DFT results

DFT-r2SCAN predicts that the (v_Ga + B_Ga) complex in hexagonal GaN (charge -2, C1 symmetry, local vibrational mode: the highest of 5 found about its light atoms) (remark: the defect has a further local mode, which wasn't calculated) has an isotopic shift Δν in the harmonic approximation (¹⁰B relative to ¹¹B at the B atom of the defect) of 20.7 cm⁻¹ and a harmonic wavenumber shift Δν for ¹⁵N-for-¹⁴N substitution at one nitrogen atom 1.59 Å from the defect's boron of -4.5 cm⁻¹.
DFT-r2SCAN gives the (Si_Y + F_O) complex in cubic Y2O3 (charge -1, C1 symmetry, local vibrational mode: the 2nd highest of 2, mainly a stretch of O-Si) (remark: its lab check passed, but had no case like this) a ²⁸Si→³⁰Si isotope shift of the harmonic frequency for the defect's Si atom of -6.2 cm⁻¹ and a ¹⁶O → ¹⁸O isotope shift of the harmonic frequency for an O atom 1.72 Å from the defect Si atom of -25.4 cm⁻¹.
DFT-r2SCAN predicts that the (Sc_Zr + N_O) complex in monoclinic ZrO2 (P2_1/c) (charge +1, at a 3-fold site of O, C1 symmetry, local vibrational mode: the only one, mainly a stretch of O-N) (remark: its lab check passed, but had no case like this) has a Δω_harm (¹⁴N → ¹⁵N at the defect N) of -18.1 cm⁻¹ and a ¹⁶O → ¹⁸O isotope shift of the harmonic frequency for an O atom 1.39 Å from the defect N atom of -24.3 cm⁻¹.
DFT-r2SCAN gives O on P's site next to interstitial H in zinc-blende GaP (F-43m) (charge 0, C3v symmetry, local vibrational mode: the 2nd highest of 4, shared by the defect's O and H, 2-fold degenerate) (remark: the cell may be too small) a change in harmonic vibrational frequency upon ¹⁸O labeling of the ¹⁶O atom of the defect of -5.4 cm⁻¹.
DFT-r2SCAN gives the (Li_i + Ag_Zn) complex in wurtzite ZnO (charge 0, Cs symmetry, local vibrational mode: the highest of 6) (remark: its lab check passed, but had no case like this) a change in harmonic vibrational wavenumber on substituting ⁶Li for ⁷Li in the defect of 44.1 cm⁻¹.
DFT-r2SCAN predicts that the (H_i + Zr_Sc) complex in cubic Sc2O3 (charge 0, C1 symmetry, local vibrational mode: the 2nd highest of 3) has a H→D isotope shift of the defect's harmonic vibrational frequency of -357.9 cm⁻¹ and a ν(H)/ν(D) (harmonic, H → D at the defect) of 1.389.
DFT-r2SCAN gives C on O's site next to Ta on Hf's site in HfZrO4 (Pc) (polar orthorhombic phase, Hf and Zr in alternate (001) planes, charge -3, at a 4-fold site of O, C1 symmetry, local vibrational mode: the only one) (remark: its lab check passed, but had no case like this) a harmonic isotopic shift Δν relative to ¹²C on ¹³C labeling of the defect's C atom of -27.7 cm⁻¹.
DFT-r2SCAN predicts that B on Al's site next to Ga on Al's site in wurtzite AlN (P63mc) (charge +1, C1 symmetry, local vibrational mode: the highest of 2) has an isotopic shift Δν in the harmonic approximation (¹⁰B relative to ¹¹B at the B atom of the defect) of 29.1 cm⁻¹ and a harmonic wavenumber shift Δν for ¹⁵N-for-¹⁴N substitution at one nitrogen atom 1.52 Å from the defect's boron of -4.9 cm⁻¹.
DFT-r2SCAN gives the (H_i + Te_As) complex in ZB GaAs (charge 0, C3v symmetry, local vibrational mode: the highest of 2, mainly a stretch of Ga-H) a H→D isotope shift of the defect's harmonic vibrational frequency of -492.7 cm⁻¹ and a ν(H)/ν(D) (harmonic, H → D at the defect) of 1.407.
DFT-r2SCAN gives the P_S defect in cubic ZnS (charge +3, C1 symmetry, local vibrational mode: the highest of 4 found about its light atoms, mainly a stretch of S-P) (remark: the defect has a further local mode, which wasn't calculated; the cell may be too small) a harmonic frequency shift Δω for ³⁴S substituting for one ³²S at a distance of 2.17 Å from the defect's phosphorus of -4.0 cm⁻¹.
DFT-r2SCAN gives the (Se_S + C_S) complex in 2H-MoS2 (2H polytype, at the measured lattice, charge 0, C3v symmetry, local vibrational mode: the 2nd highest of 3) a harmonic isotopic shift Δν relative to ¹²C on ¹³C labeling of the defect's C atom of -19.4 cm⁻¹.
DFT-r2SCAN gives the (Si_La + N_O) complex in A-type La2O3 (charge +2, at a 4-fold site of O, C1 symmetry, local vibrational mode: the 4th highest of 5) (remark: its lab check passed, but had no case like this) a ²⁸Si→³⁰Si isotope shift of the harmonic frequency for the defect's Si atom of -9.3 cm⁻¹, a Δω_harm (¹⁴N → ¹⁵N at the defect N) of -1.1 cm⁻¹ and a ¹⁶O → ¹⁸O isotope shift of the harmonic frequency for an O atom 1.66 Å from the defect Si atom of -17.3 cm⁻¹.